Simulation summary

Tl$_4$BaTe$_7$ (C2, No. 5)
functional: r2SCAN+rVV10
bulk modulus: 22 GPa